DFT results

compound  space group  functional  remark  AgAsO3–AgBiO3 mixing energy (C2/m endmembers as reference) [meV/atom]
Ag2BiAsO6  C2  HISS  doubtful: the cell and its end members may not have kept one structure  17.54